Calculated properties

Calculations on hexagonal Zr4Al3C6 (P63/mmc) (+1.5% uniaxial strain along [0001]) with DFT (PBEsol) yield a DOS near EF (about ±0.4 eV) of 0.099 states/eV per atom, an energy difference ΔE with respect to the unstrained lattice of 2.753 meV/atom and a longitudinal stress in uniaxial tension (+) or compression (−) of 5.026 GPa.
With PET-MAD-S 1.6 (machine-learned potential), we obtain for monoclinic ordered Mg0.4Cd0.6S0.2Te0.8 (Cm) (-1.6% uniaxial strain along [010]) an atomic volume of 32.0 Å^3/atom.
Calculations on InGa3Se3S (P3m1) (+0.5% uniaxial strain along [0001]) with PBE0 yield a computed bandgap of 2.38 eV.
Calculations on orthorhombic LiBiCr2O6 (Cmm2) with PBE+U yield an atomic volume of 12.7 Å^3/atom.
With DFT (PBEsol), we obtain for monoclinic Mg3SnO4 (Cm) (remark: doubtful) an electron effective mass of 1.23 m₀.
With optB88-vdW, we obtain for Mg2CuGeO4 (Cm) (+1.5% uniaxial strain along [001], other dimensions held) a computed bandgap of 0.00 eV.
With GW (G0W0@PBE), we obtain for galena (PbS) (Fm-3m) a computed bandgap of 0.60 eV. When PbS (Fm-3m) is measured, the band gap is 0.41 eV (cubic, 298 K).
Calculations on trigonal ordered Rb0.5Li0.5Te0.25Se0.75 (P3m1) (at 0.5 GPa) with WC yield a hole effective mass (harmonic mean over directions) of 1.103 m₀.